r2SCAN predicts that one extra Fe atom in Ni3Si (trinickel silicide) (Pm-3m, #221) (in a Ni site, the original Ni pushed off it) has a QTAIM atomic charge q(Fe) of 0.46 e, a local magnetic moment on Fe of 2.79 μ_B, a trace of the relaxation volume tensor of 21.2 Å^3, a d_min(Fe-Ni) of 2.32 angstrom and a d_min(Fe-Si) of 2.56 angstrom.